Computed values

With TASK on r2SCAN+rVV10 geometries, we obtain for wurtzite Al0.75Y0.25N(0001) sandwiched between short-circuited Zr-terminated ZrB2(0001) electrodes (8 cation monolayers, alloy ordered with zigzag chains of the minor cation, misfit taken up by straining the AlB2-type ZrB2, atomically abrupt interfaces, no domain walls) (remark: not checked against measurements; the electrode is strained by up to 5.6%; carriers spilled into the film in r2SCAN+rVV10, so barriers and fields reflect a pinned band edge, not the interface) an out-of-plane electric field E_film (negative if opposed to the polarization P) of 14.2 MV/cm.

Calculations on H diffusion along the Σ5 (001) twist grain boundary in fcc Rh with r²SCAN (remark: this method missed its lab check) yield a total activation energy for diffusion along [310] of 0.25 eV, a total activation energy for diffusion along [-130] of 0.26 eV, a minimum activation energy over directions, referenced to bulk diffusion of -0.12 eV and a difference between grain-boundary and bulk activation energies plus segregation energy (lowest-barrier direction) of -0.42 eV.

With PBEsol on HSE06 geometries, we obtain for a ruthenium substitutional on gallium in wurtzite GaN (charge 0, spin 1/2, about Cs symmetry, nucleus: Ga with 4 N at 1.94 to 1.95 Å, 3.24 Å from the atom with the most spin, mean of 2 alike) (remark: the isotropic part lacks core polarization) a ⁶⁹Ga isotropic hyperfine coupling of 76.0 MHz and a b(⁶⁹Ga) (axial hf term, A∥ = a + 2b) of 2.19 MHz.

With HSE06, we obtain for a palladium substitutional on aluminum in wurtzite AlN (P63mc) (charge +2, spin 1/2, about Cs symmetry, nucleus: Al with 4 N at 1.86 to 1.95 Å, 3.21 Å from the atom with the most spin, mean of 2 alike) (remark: the isotropic part lacks core polarization) an a_iso(²⁷Al) of 7.33 MHz and an axial part b of the aluminum-27 hyperfine interaction (A∥ = A_iso + 2b) of 1.06 MHz.

Calculations on interstitial H near the interface of amorphous Al2O3 on amorphous SiO2 (4.3 Å into the amorphous SiO2 from interface 2, bonded to 1 O at charge +1, bonded to 1 Si at charge -1) with HSE06 (remark: one site in one model; its rebonding leaves an atom further out short of a bond; the H stays a proton, with its electrons on the stack's own atoms; this method missed its lab check) yield an isotropic hyperfine coupling constant A_iso of the 29Si nucleus with the most spin density, charge state 0 of -1167.5 MHz.

Calculations on a beryllium substitutional on titanium in ordered PbZr0.5Ti0.5O3 (R3m) with r²SCAN (remark: this charge state isn't settled) yield a nearest-neighbour Be–O distance, charge state -1 of 1.57 angstrom, a Δr(Be) from the lattice site, q = -1 of 0.84 angstrom, a nearest-neighbour Be–O distance, charge state -2 of 1.58 angstrom and a Δr(Be) from the lattice site, q = -2 of 0.82 angstrom.

Calculations on an In atom (bonded to 6 O; 2.80 Å from the defect) at interstitial H (charge -1; as a hydroxyl; nearest metals In at 2.6 Å, In at 2.7 Å, Ga at 2.7 Å, In at 2.8 Å and In at 3.0 Å) in amorphous oxide with a metal composition of In:Ga:Zn = 2:1:2 with r²SCAN (remark: such values missed their lab check, which had only other elements; a learned potential made the glass; it may ionize in a larger cell; metals trap two of the electrons, and in HSE06 such forms are almost never as stable as charge +1; includes a lasting rearrangement of the glass) yield a ¹¹⁵In NQCC (C_Q) of -314 MHz and a quadrupolar asymmetry parameter ηQ of 0.33.

With HSE06, we obtain for polar orthorhombic Hf0.5Zr0.5O2 (No. 29) with 3.12% of the anions replaced by C and 3.12% of the O sites vacant to balance charge (mechanically free, single Hf16Zr16C2O60 SQS, monodomain, long axis as 1, polarization as 3, sign of P taken from the fluorite reference) (remark: not checked against measurements) an elastic modulus C11 of 355 GPa, an elastic modulus C22 of 414 GPa, an elastic modulus C33 of 414 GPa, an elastic modulus C23 of 137 GPa, an elastic modulus C13 of 107 GPa and an elastic modulus C12 of 136 GPa.